Compound; System; Theory; Remark; Result
F occupying the oxygen site in a-Ga2O3; at an O site with original Ga–O bond lengths of 1.82, 1.84 and 1.89 Å, EF at the CBM, referenced to ½F2 and ½O2; HSE06 hybrid DFT; "a learned potential made the glass; not checked against measurements; one site in one model"; ΔEf (charge +1) 0.70 eV
WI2 adspecies on the Si termination of tetragonal WSi2(112); -; rev-vdW-DF2; "this method missed its lab check; some starts fell apart, so it may be short-lived"; E_form (ref. W(s), HI(g), H2(g)) -2.73 eV
self-trapped-hole peroxide center with net charge +2 in amorphous In-Ga mixed oxide ([In]:[Ga] = 1:1); within a few Å of an O site at EV, initially d(O–Ga) = 1.85 Å and d(O–In) = 2.06, 2.16 Å, EF = EC, vs. pristine film; DD-PBE0; "a learned potential made the glass; not checked against measurements, and a related check on crystals missed; one site in one model"; ΔEf (charge +2) 4.14 eV
adsorbed SiF2I on Si-terminated Mo5Si3(110); -; r2SCAN+rVV10//rev-vdW-DF2; the same calculation in rev-vdW-DF2 missed its lab check; formation energy referenced to gas-phase HF, SiH4, HI and H2 -4.45 eV
adsorbed SiBrI2 on Si-terminated TaSi2(10-12); -; optB88-vdW//rev-vdW-DF2; the same calculation in rev-vdW-DF2 missed its lab check; formation energy referenced to gas-phase HBr, SiH4, HI and H2 -3.59 eV
CCHCHCCHO on Rh(211); -; RPBE//rev-vdW-DF2; the same calculation in rev-vdW-DF2 missed its lab check; ΔEf (vs. CH4(g), H2O(g), H2(g)) 6.99 eV
one F atom replacing one O atom in a-InGaZnO4 cooled at a rate of 3 K ps⁻¹; Fermi level at the conduction band edge, reference states ½F2 and ½O2, oxygen site with original nearest neighbors Ga (1.84 Å) and In (2.06, 2.12 Å); HSE06 (relaxed in HSE06); "a learned potential made the glass; not checked against measurements; one site in one model"; "ΔEf (charge +1) -0.55 eV; ΔEf (charge -1) 1.00 eV"
atomic Si adsorbed on Al/Sc-terminated Al3Sc(111); -; r2SCAN+rVV10//rev-vdW-DF2; the same calculation in rev-vdW-DF2 missed its lab check; formation energy w.r.t. SiH4(g) + H2(g) -0.48 eV
SiHOC(CF3)(CHC(CF3)(O))/Ir(211); -; r2SCAN+rVV10//rev-vdW-DF2; the same calculation in rev-vdW-DF2 missed its lab check; E_form relative to H2O, CH4, SiH4, HF and H2 gases 5.31 eV
atomic Al adsorbed on Al/Ni-terminated NiAl(110) precovered with 6.4 O per nm²; lateral cell area: 0.94 nm²; optB88-vdW//rev-vdW-DF2; "the same calculation in rev-vdW-DF2 missed its lab check on clean surfaces; the search may have missed a lower arrangement of the layer"; "formation energy relative to Al(s) -0.58 eV; adsorption energy penalty vs. the clean surface (positive = weaker binding) -0.70 eV"
CH2CH adsorbed on Pt(111); -; RPBE//rev-vdW-DF2; the same calculation in rev-vdW-DF2 missed its lab check; formation energy w.r.t. CH4(g) + H2(g) 2.22 eV
CH2CHC on Mo(321); -; optB88-vdW//rev-vdW-DF2; the same calculation in rev-vdW-DF2 missed its lab check; formation energy w.r.t. CH4(g) + H2(g) 1.60 eV
molecular O2 interstitial defect in amorphous InGaO (In/Ga = 1/5); cavity-adjacent site, triplet η¹-O2 when q = 0, terminal O not metal-coordinated, bound O at r(Ga–O) = 2.34 Å, EC − EF = 0, relative to O2(g); r2SCAN meta-GGA; "a learned potential made the glass; not checked against measurements, and a related check on crystals missed; without dispersion; one site in one model"; "ΔEf (charge 0) 0.71 eV; ΔEf (charge -1) -0.38 eV; ΔEf (charge -2) -0.91 eV"
Mo((CH3)3CN)2(N(CH3)2)(NH) adsorbed on Mo/N-terminated β-Mo2N(001); -; r2SCAN+rVV10//rev-vdW-DF2; "the same calculation in rev-vdW-DF2 missed its lab check; the program warned about an electronic state"; formation energy (reference phases: Mo(s), CH4(g), NH3(g), H2(g)) 3.82 eV
interstitial H atom near the interface of a Si3N4 layer on Si(111); 3.3 Å into the amorphous Si3N4 from interface 1, bonded to 1 N at charge +1, bonded to 1 Si at charge -1, Fermi level at the VBM of Si, against H2 molecules; r2SCAN meta-GGA; "one site in one model; not checked against measurements"; "ΔEf, charge state +1 0.00 eV; ΔEf, charge state -1 1.81 eV"
SiCl2OC(CH3)(CHC(CH3)(O)) adsorbed on Ru/Si-terminated CsCl-type RuSi(110); -; r2SCAN+rVV10//rev-vdW-DF2; the same calculation in rev-vdW-DF2 missed its lab check; E_form relative to CH4, H2O, SiH4, HCl and H2 gases 1.59 eV
OCHNCHC(O)O on Cu(111); -; r2SCAN+rVV10//rev-vdW-DF2; the same calculation in rev-vdW-DF2 missed its lab check; formation energy referenced to gas-phase H2O, CH4, NH3 and H2 5.84 eV
self-trapped holes (a peroxide at charge +2) in amorphous Ga-Zn oxide (Ga:Zn = 1:1); on atoms within a few Å of an O site at the top of the valence band, originally bonded to Zn at 1.84 Å, Zn at 1.85 Å, Zn at 1.94 Å, Fermi level at the conduction band minimum, against the perfect film; DD-PBE0; "a learned potential made the glass; not checked against measurements, and a related check on crystals missed; one site in one model"; ΔEf (charge +2) 5.98 eV
C on Si's site near the interface of SiO2 on 4H-SiC(1-100); 2.8 Å into the 4H-SiC from interface 1, at a site bonded to 4 C, Fermi level at the VBM of 4H-SiC, against graphite and Si; HISS; "one site in one model; not converged with the cell's size; not checked against measurements"; ΔEf, charge state -2 12.21 eV
Ru(CH2CHCHCH) adsorbed on Ru(10-11); -; optB88-vdW//rev-vdW-DF2; the same calculation in rev-vdW-DF2 missed its lab check; E_form (ref. Ru(s), CH4(g), H2(g)) 3.38 eV
an interstitial O2 molecule in amorphous In-Ga-Zn oxide (In:Ga:Zn = 5:1:3); at a site beside a void where it rests at charge 0 as a triplet O2 molecule, with O bonded to Zn at 2.47 Å, In at 2.64 Å, and O bonded to Zn at 2.40 Å, Fermi level at the conduction band minimum, against O2 gas; HISS; "a learned potential made the glass; not checked against measurements, and a related check on crystals missed; without dispersion; one site in one model; includes a lasting rearrangement of the glass"; ΔEf (charge -1) 0.32 eV
N_O defect in a-In-Ga-Zn-O with a cation ratio of In:Ga:Zn = 2:3:1; O site, originally CN = 4 with r(O–Ga) = 1.86, 2.06 Å and r(O–In) = 2.20, 2.23 Å, EC − EF = 0, w.r.t. ½N2 and ½O2; DD-PBE0; "a learned potential made the glass; not checked against measurements, and a related check on crystals missed; one site in one model"; "ΔEf (charge +1) 6.25 eV; ΔEf (charge -1) 2.97 eV"
Ti(N(CH3)2)2N adsorbed on N/Ti-terminated TiN(100); -; r2SCAN+rVV10//rev-vdW-DF2; the same calculation in rev-vdW-DF2 missed its lab check; formation energy (reference phases: Ti(s), CH4(g), NH3(g), H2(g)) 0.77 eV
Ni(CH2CHCH2)(CH2CHCH) on Ni(111); -; r2SCAN+rVV10//rev-vdW-DF2; the same calculation in rev-vdW-DF2 missed its lab check; E_form (ref. Ni(s), CH4(g), H2(g)) 5.80 eV
Cl_O defect in a-In-Ga-Zn-O with a cation ratio of In:Ga:Zn = 2:1:2; fourfold O site in the pristine host with Ga at 1.82 Å and In at 2.17, 2.27 and 2.31 Å, EF = EC, ½Cl2 and ½O2 as references; r2SCAN meta-GGA; "a learned potential made the glass; not checked against measurements; one site in one model; in a larger cell the conduction band may take its electrons"; ΔEf (charge -1) 4.65 eV
an O vacancy near the interface of HfO2 on Si(001); 2.6 Å into the amorphous HfO2 from interface 2, the lower (001) face of Si against HfO2, at a site bonded to 3 Hf, Fermi level at the VBM of Si, against O2 molecules; r2SCAN meta-GGA; "one site in one model; a lower structure may be missing; not checked against measurements"; ΔEf, charge state +2 4.05 eV
N on O's site in amorphous In-Ga-Zn oxide (In:Ga:Zn = 2:2:1); mean over sites, Fermi level at the conduction band minimum, against ½N2 and ½O2; r2SCAN meta-GGA; "a learned potential made the glass; not checked against measurements, and a related check on crystals missed"; "ΔEf (charge +1) 5.49 eV; ΔEf (charge -1) 4.15 eV"
Ti(CH3)2 adsorbed on Si-terminated C49-TiSi2(021) (axes a < c < b); -; RPBE//rev-vdW-DF2; "the same calculation in rev-vdW-DF2 missed its lab check; a bond is so stretched that an adsorbate may be little more than its pieces"; E_form (ref. Ti(s), CH4(g), H2(g)) 0.78 eV
Cl_O defect in a-In-Ga-Zn-O with a cation ratio of In:Ga:Zn = 1:3:2; fourfold O site in the pristine host with Ga at 1.89 Å and Zn at 1.99, 1.99 and 2.00 Å, EF = EC, ½Cl2 and ½O2 as references; DD-PBE0; "a learned potential made the glass; not checked against measurements; one site in one model; includes a lasting rearrangement of the glass"; ΔEf (charge +1) 2.54 eV
Al(CH3) adsorbed on the Al/Rh termination of RhAl(110); -; optB88-vdW//rev-vdW-DF2; the same calculation in rev-vdW-DF2 missed its lab check; E_form (ref. Al(s), CH4(g), H2(g)) -1.03 eV
adsorbed SiFI on Si-terminated CoSi2(111); -; optB88-vdW//rev-vdW-DF2; the same calculation in rev-vdW-DF2 missed its lab check; formation energy referenced to gas-phase HF, SiH4, HI and H2 -2.77 eV
Ni(CH3N(CH3)CH2C(CH3)O) adsorbed on Ni/Si-terminated NiSi(111); -; rev-vdW-DF2; this method missed its lab check; ΔE_form, energy zero set by solid Ni and CH4, H2O, NH3 and H2 gases 2.52 eV